Computed values

With DFT-PBEsol, we obtain for Cd$_{2}$ScPd$_{3}$ in P4/mmm, No. 123 a min. optical phonon freq. at Γ (imag. as negative) of 86.01 cm-1.
With WC, we obtain for RbBiCl$_{6}$ in R$\bar{3}$m, No. 166 a theoretical minimum vertical band gap of 0.835 eV.
With DFT (r2SCAN), we obtain for Ru$_{3}$Co in Pmm2, No. 25 a mean atomic volume of 12.9 Å³/atom.
Calculations on U$_{2}$BiN$_{2}$ in I4/mmm, No. 139 (+0.8% (001) biaxial strain) with DFT-PBEsol yield a magnetic moment per atom of 0.60 μB per atom.
With optPBE-vdW, we obtain for L12 PtNi$_{3}$ (uniaxial [110] strain of +3%, laterally clamped) a density of states within about 0.2 eV of the Fermi energy of 1.702 states/eV per atom, an average Fermi velocity of 2.373 10⁵ m/s, a spin polarisation near the Fermi level of -68.87 %, a largest atomic spin magnetic moment of 0.718 μB, a strain-induced change in total energy of 9.997 meV atom⁻¹ and a uniaxial stress (+ tensile, − compressive) of 8.334 GPa.
With DFT (LDA), we obtain for Sn$_{3}$SbO$_{4}$F$_{3}$ in R3, No. 146 (at the lattice parameters of Sn$_{3}$AsO$_{4}$F$_{3}$) a theoretical minimum vertical band gap of 2.676 eV.
Calculations on Pd$_{4}$AuNiSn$_{4}$ in Pm, No. 6 with DFT-PBEsol yield a bulk modulus K of 130 GPa.
Calculations on GdPdAl in Pnma, No. 62 with DFT-PBEsol yield a bulk modulus K of 101 GPa.
With PET-OMat-S (machine-learned potential), we obtain for Nb$_{2}$Fe$_{3}$Al in P4/mmm, No. 123 a min. optical phonon freq. at Γ (imag. as negative) of 100.9 cm-1.
Calculations on Ti$_{3}$NbW$_{2}$Ag$_{2}$ in Pmm2, No. 25 (at 3 GPa) with r²SCAN+D3(BJ) yield a mean atomic volume of 16.1 Å³/atom.
Calculations on InGa6Sb5As2 in R3m with MACE-MPA-0 (machine-learned potential) (remark: without LO-TO splitting) yield a maximum zone-center phonon frequency (no LO-TO splitting) of 230 cm-1.
Calculations on InScB$_{2}$N$_{4}$ in P3m1, No. 156 with DFT (LDA) yield a min. optical phonon freq. at Γ (imag. as negative) of -57.19 cm-1.
With SevenNet-l3i5 (machine-learned potential), we obtain for Tl$_{2}$PdF$_{3}$I in Amm2, No. 38 a min. optical phonon freq. at Γ (imag. as negative) of 16.72 cm-1.
Calculations on CoPt$_{4}$Ni$_{3}$Si$_{4}$ in Pm, No. 6 (+1.5% (001) biaxial strain) with DFT (r2SCAN) yield a mean atomic volume of 12.8 Å³/atom.
With MACE-MPA-0 (machine-learned potential), we obtain for YLuFe$_{2}$In$_{4}$ in Amm2, No. 38 a formation energy from the elements of -0.13 eV per atom.
Calculations on TaMo$_{2}$S$_{3}$Se$_{3}$ in Cm, No. 8 (+1.5% (001) biaxial strain, out-of-plane dimension fixed) with v2-sregTM yield a density of states within about 0.2 eV of the Fermi energy of 0.330 states/eV per atom.
With HISS, we obtain for 1T-Sc$_{2}$CCl$_{2}$ in P$\bar{3}$m1, No. 164 a m$_{e}$* of 0.56 m_e.
Calculations on Nb$_{3}$Si$_{2}$ in P4/mbm, No. 127 with MACE-MPA-0 (machine-learned potential) yield a mean atomic volume of 15.7 Å³/atom.
With hybrid DFT (HSE06), we obtain for VRu$_{8}$ in I4/mmm, No. 139 (remark: doubtful: it includes the strain energy of another functional's geometry) a formation energy from the elements of 0.07 eV per atom.
Calculations on Mg$_{2}$Sc$_{6}$O in Fm$\bar{3}$m, No. 225 (at 4.5 GPa) with DFT (LDA) yield a mean atomic volume of 18.4 Å³/atom.
Calculations on Au6Sn5 in C2/c (on the lattice of Cu6Sn5) with DFT (r2SCAN) (remark: doubtful: this method may have relaxed the cell to another structure than the given one) yield a density of states within about 0.4 eV of the Fermi energy of 0.274 states/eV per atom.
Calculations on SnGe$_{2}$SiSe$_{8}$ in P$\bar{4}$, No. 81 (-0.5% (100) biaxial strain) with HSE12 yield a theoretical band gap of 3.02 eV.
With DFT (r2SCAN), we obtain for BaSnScNbO$_{6}$ in R3m, No. 160 a density ρ of 5.814 g/cm^3, a mean nearest-neighbour (NN) spacing of 2.114 Å, a cell length a of 5.784 Å, a lattice constant c of 14.49 Å and a Sn-site bond length averaged over the 12 nearest neighbours of 2.873 Å.
Calculations on YIr$_{2}$P$_{2}$ in P4/nmm, No. 129 with SevenNet-l3i5 (machine-learned potential) yield a mean atomic volume of 16.3 Å³/atom.
With HSE06+D3, we obtain for C$_{6}$HCl$_{2}$N$_{3}$O$_{6}$ in C2, No. 5 (at 1.5 GPa) a theoretical minimum vertical band gap of 3.849 eV.
With HSE06+D3(BJ), we obtain for C$_{5}$H$_{5}$I$_{3}$GaN in P2$_{1}$/c, No. 14 a mean atomic volume of 18.5 Å³/atom.
Calculations on pyrite-type GeN$_{2}$ in Pa$\bar{3}$, No. 205 (-1% (001) biaxial strain) with PET-OMAD-S (machine-learned potential) yield a mean atomic volume of 8.4 Å³/atom.
Calculations on Ba$_{3}$As$_{2}$S$_{8}$ in P$\bar{3}$m1, No. 164 (+1.5% (0001) biaxial strain) with DFT-PBEsol yield an onset energy of strong light absorption (abs. coeff. 10/μm) of 2.863 eV, a R at 589 nm of 23.12 %, a real part of the complex refractive index at 589 nm of 2.838, an imaginary refractive index (589 nm) of 0.188, a real part of the complex refractive index at 193 nm of 2.022 and an imaginary refractive index (193 nm) of 2.125.
With AM05, we obtain for Fe3Co3Ni2 in Immm a magnetic moment per atom of 1.79 μB per atom.
With DFT (r2SCAN), we obtain for Zr$_{4}$RuRh in P4/mmm, No. 123 a formation energy from the elements of -0.53 eV per atom.
Calculations on Zr$_{4}$Ta$_{2}$SiC$_{4}$ in C2/m, No. 12 with DFT-PBEsol yield a mean atomic volume of 14.3 Å³/atom.
Calculations on SrLaPSe in R3m with RPA@r²SCAN yield a formation energy from the elements of -1.96 eV per atom.